{"formula": "a-GaZnO (Ga:Zn = 1:1)", "case": "O atom (bonded to 2 Ga and 1 Zn; 3.78 Å from the defect) at interstitial H (charge -1; as a hydroxyl; nearest metals Zn at 2.4 Å, Zn at 2.4 Å, Zn at 2.6 Å, Zn at 2.7 Å and Zn at 3.2 Å)", "xc": "HSE06 on r2SCAN geometries", "remark": "such values missed their lab check; a learned potential made the glass; metals trap two of the electrons; includes a lasting rearrangement of the glass", "electric quadrupole coupling constant C_Q of the O-17 nucleus [MHz]": 6.07}
{"formula": "the reaction CH3OH* → CH2OH* + H* on Rh(211) precovered with 9.4 CO per nm²", "case": "1.07 nm² cell", "xc": "harmonic transition-state theory on r2SCAN+rVV10//rev-vdW-DF2", "remark": "the same calculation in rev-vdW-DF2 missed its lab check on clean surfaces' barriers; the barrier may be far too high, as the path may not begin at the reactant's lowest pose; any barrier to entering the layer is left out; the slab's lower magnetic state isn't used", "log10 of the reactive sticking coefficient at 300 °C, neglecting site blocking by the layer": -3.3}
{"formula": "amorphous InGaZnO4 generated with a cooling rate of 3 K/ps", "case": "O atom (bonded to 2 In and 2 Zn; 3.24 Å from the defect) at interstitial H (charge -1; as a hydroxyl; nearest metals Ga at 2.3 Å, Zn at 2.4 Å, Zn at 2.5 Å, Zn at 2.6 Å and In at 2.6 Å)", "xc": "r²SCAN", "remark": "such values missed their lab check; a learned potential made the glass; it may ionize in a larger cell; metals trap two of the electrons, and in HSE06 such forms are almost never as stable as charge +1", "electric quadrupole coupling constant C_Q of the O-17 nucleus [MHz]": 2.19, "quadrupolar asymmetry parameter ηQ": 0.84}
{"formula": "In-Ga-Zn oxide (amorphous, 1:4:1 metal atomic ratio)", "case": "O atom (bonded to 2 Ga and 1 Zn; 3.94 Å from the defect) at an O vacancy (charge +2; the missing O was bonded to 2 Ga and 1 Zn; nearest metals Ga at 2.2 Å, Zn at 2.5 Å, Ga at 2.9 Å, Ga at 3.0 Å and Ga at 3.2 Å)", "xc": "r²SCAN", "remark": "not checked against measurements; a learned potential made the glass; includes a lasting rearrangement of the glass; without the cell's charged background, about 0.2 eV higher per unit of positive charge; with the core hole its sign may differ", "O 1s BE shift (initial state only) vs. mean O BE of the defect-free film [eV]": -0.44, "initial-state chemical shift of the O 1s XPS binding energy from the same atom's defect-free value [eV]": -0.14}
{"formula": "anion-site Se-doped P21/c monoclinic HfO2 at 1.56% of anion sites", "case": "no applied stress or strain, modeled with a Hf32O63Se cell", "xc": "r²SCAN", "remark": "not checked against measurements", "shortest axis of the pseudocubic unit cell [Å]": 5.126, "intermediate-length cell edge in the pseudocubic setting [Å]": 5.225, "largest pseudocubic lattice parameter [Å]": 5.267}
{"formula": "Si(OEt)4 adsorbed on aminated monoclinic HfO2(001), with 3.8 bridging NH2 and 3.8 bridging OH per nm²", "case": "adsorbed without dissociation, 0.95/nm²", "xc": "rev-vdW-DF2//r2SCAN+rVV10", "remark": "not checked against measurements; the surface is metastable, as it has a lower form", "binding energy to the surface (negative if bound) [eV]": -1.06}
{"formula": "zinc-blende indium phosphide", "sg": "F-43m", "case": "Ga on the P site, +3 charge state, S = 1/2, symmetry close to Cs", "xc": "DD-PBE0 on HSE06 geometries", "remark": "this charge is never the stable one", "spin population summed over all Ga atoms [electrons]": 0.27, "spin population summed over all In atoms [electrons]": 0.34, "spin population summed over all P atoms [electrons]": 0.39}
{"formula": "gaseous InCl2(hmds)", "case": "name: (bis(trimethylsilyl)amido)dichloroindium", "xc": "binary-encounter-Bethe (BEB) theory on G0W0 levels//ωB97X-D3(BJ)", "remark": "this method missed its lab check", "maximum total EI cross section [Å²]": 38.3}